Computed values

When Ge2SbGaTe5 (space group P3m1) (-0.8% biaxial strain in the (0001) plane) is calculated with rev-vdW-DF2, the near-Fermi-level density of states (DOS, window half-width ≈ 0.2 eV) is 0.319 states/eV per atom, the strain energy is 0.854 meV atom⁻¹ and the average in-plane stress (tensile positive) is -0.559 GPa.
When B2 YCu is calculated with GGA-PBE, the near-Fermi-level density of states (DOS, window half-width ≈ 0.2 eV) is 0.601 states/eV per atom and the average v_F is 5.690 10⁵ m/s.